According to harmonic transition-state theory on RPBE//rev-vdW-DF2, bond scission in C2H2* yielding CHC* + H* on hexagonal MoSi2(10-11) terminated by Si atoms has a log₁₀ of the forward rate constant kf (s⁻¹) at 200 °C of -2.6, a log₁₀ of the forward rate constant kf (s⁻¹) at 300 °C of 0.2, a log₁₀ of the forward rate constant kf (s⁻¹) at 400 °C of 2.1, a log10 of the backward rate constant in site⁻¹ s⁻¹ at 300 °C and unit coverages of 2.0 and a log10 of the reaction probability per gas-surface collision at 300 °C of -0.2. At the harmonic transition-state theory on RPBE//rev-vdW-DF2 level, the reaction CH2CCH2* + O* → CH2CCH* + OH* on Ru(0001) shows a log10 of the forward rate constant in s⁻¹ at 200 °C, per site at unit coverages of -1.2, a log10 of the forward rate constant in s⁻¹ at 300 °C, per site at unit coverages of 1.3, a log10 of the forward rate constant in s⁻¹ at 400 °C, per site at unit coverages of 3.0 and a log10 of the backward rate constant in site⁻¹ s⁻¹ at 300 °C and unit coverages of 2.6.